ZrInTe [P4/nmm, no. 129], iodine dopant on a tellurium site, substitution level 1/8; PET-OMAD-S (machine-learned potential); substitutional energy: 0.40 eV
PtAg3 [Pm-3m], Ca substituting for Ag, 1 in 24; DFT (r2SCAN); substitutional energy: -1.52 eV
Zr5In2Sn [I4/mcm, no. 140], lead dopant on an indium site, substitution level 1/8; PET-OMAD-S (machine-learned potential); substitutional energy: -0.08 eV
Pd8Zn2Se [P4/mmm, no. 123], phosphorus dopant on a selenium site, substitution level 1/4; DFT-PBEsol; substitutional energy: -1.15 eV
RuAl2 [I4/mmm], Na substituting for Ru, 1 in 9; PET-OMat-S (machine-learned potential); substitutional energy: 4.40 eV
SrHfO3 [Pnma, no. 62], magnesium dopant on a hafnium site, substitution level 1/8; MS0 (remark: doubtful: it includes the strain energy of another functional's geometry); substitutional energy: 7.93 eV
Ca3YAl8 [P3m1, no. 156], scandium dopant on a calcium site (next to 12 Al and 4 Ca), substitution level 1/9; r2SCAN+D3(BJ); substitutional energy: -0.26 eV
inverse perovskite Sm3InN, tin dopant on an indium site, substitution level 1/8; SevenNet-l3i5 (machine-learned potential); substitutional energy: -0.49 eV